Computed values

A (110)-oriented surface of Co-Pt-Ni compound Co2Pt2Ni7 (C2/m, #12) (9.7 Å thick film) was studied in PET-OMat-S (machine-learned potential), where its surface formation energy equals 2.47 J m-2. A neutral zinc vacancy defect (Vac_{Zn}) (site 3 of 3) in magnesium cadmium zinc oxide Mg3CdZn3O7 (Cm, #8) (28-atom supercell) was studied in DFT-PBEsol, where its net spin magnetization integrated over the cell equals 2 μB and its largest single-site spin moment (m_max) equals 0.388 μB.